Calculated properties

vdW-DF2 gives an As-for-S substitution (As$_{\mathrm{S}}$) (site 4 of 4) in Y$_{2}$MnS$_{4}$ (space group Cmc2$_{1}$, orthorhombic) (substitution level 1/16) (remark: not the ground state) a net spin moment of the cell of 17.08 μB and a largest spin moment on one atom of 4.268 μB. MS1 gives neutral antisite Sn on the Te sublattice (Sn$_{\mathrm{Te}}$) in SrSnSeTe (space group Pmm2, orthorhombic) (32-atom simulation cell, with respect to the elemental phases) (remark: doubtful: it includes the strain energy of another functional's geometry) a formation energy of 2.73 eV. TM predicts that Sc$_{3}$BiTe$_{2}$ (space group I4/mmm, tetragonal) (remark: doubtful: it includes the strain energy of another functional's geometry) has a formation energy of -1.02 eV per atom. HSE12s predicts that the (010) facet of CsNa$_{2}$F$_{3}$ (space group Immm, orthorhombic) (thickness t = 4.6 Å) has a computed band gap of 7.35 eV.